First-principles data

According to r2SCAN+rVV10, BaHfSe3 in Cmcm has a computed minimum vertical band gap in the presence of SOC of 0.67 eV.
According to r²SCAN, CaBi2TiO6 in R3 has a computed minimum vertical band gap in the presence of SOC of 2.85 eV.